Calculated properties

DFT-r2SCAN predicts that t-zirconium dioxide (at 300 K) has a frequency below which heat is carried (50%) of 143 cm-1 and a frequency below which heat is carried (90%) of 416 cm-1.

DFT-r2SCAN gives BeSeO3·H2O (P212121) (at 300 K) a frequency below which heat is carried (50%) of 47 cm-1 and a frequency below which heat is carried (90%) of 243 cm-1.

DFT-r2SCAN predicts that BaB$_4$S$_7$ (Pmn2$_1$) (at 600 K) has a frequency below which heat is carried (50%) of 54 cm-1 and a frequency below which heat is carried (90%) of 304 cm-1.

r²SCAN+rVV10 gives GeSiSe$_3$ (P-31m) (at 600 K) a frequency below which heat is carried (50%) of 32 cm-1 and a frequency below which heat is carried (90%) of 79 cm-1.

r²SCAN+rVV10 gives Mg2P2Se6 (C2/m) (at 300 K) a frequency below which heat is carried (50%) of 42 cm-1 and a frequency below which heat is carried (90%) of 79 cm-1.

r²SCAN+rVV10 predicts that Ca$_4$P$_2$Te (I-42d) (at 600 K) has a frequency below which heat is carried (50%) of 51 cm-1 and a frequency below which heat is carried (90%) of 188 cm-1.

r²SCAN+U predicts that SrMn(PO$_4$)$_2$ (P-3) (at 600 K) has a frequency below which heat is carried (50%) of 158 cm-1 and a frequency below which heat is carried (90%) of 501 cm-1.

r²SCAN+U+rVV10 predicts that trivanadium heptoxide (Pmmn) (at 300 K) has a frequency below which heat is carried (50%) of 81 cm-1 and a frequency below which heat is carried (90%) of 330 cm-1.

r²SCAN+rVV10 gives MgGaAlTeSe3 (P1) (at 600 K) a frequency below which heat is carried (50%) of 37 cm-1 and a frequency below which heat is carried (90%) of 84 cm-1.

DFT-r2SCAN predicts that NASICON-type cesium zirconium phosphate (at 300 K) has a frequency below which heat is carried (50%) of 78 cm-1 and a frequency below which heat is carried (90%) of 236 cm-1.

DFT-r2SCAN predicts that hafnia (Pmn2$_1$) (at 300 K) has a frequency below which heat is carried (50%) of 70 cm-1 and a frequency below which heat is carried (90%) of 290 cm-1.

r²SCAN+U gives Ca$_5$CoO$_6$ (C2/m) (at 300 K) a frequency below which heat is carried (50%) of 67 cm-1 and a frequency below which heat is carried (90%) of 325 cm-1.

r²SCAN+U gives YTiSi$_2$O$_7$ (C2) (at 300 K) a frequency below which heat is carried (50%) of 76 cm-1 and a frequency below which heat is carried (90%) of 233 cm-1.

r²SCAN+U gives Mg6MnVO8 (P4/mmm) (at 300 K) a frequency below which heat is carried (50%) of 97 cm-1 and a frequency below which heat is carried (90%) of 296 cm-1.

DFT-r2SCAN predicts that BaCuSi2P3 (P21/m) (at 300 K) has a frequency below which heat is carried (50%) of 45 cm-1 and a frequency below which heat is carried (90%) of 188 cm-1.

DFT-r2SCAN gives SrBiSbO$_6$ (P-31c) (at 300 K) a frequency below which heat is carried (50%) of 57 cm-1 and a frequency below which heat is carried (90%) of 127 cm-1.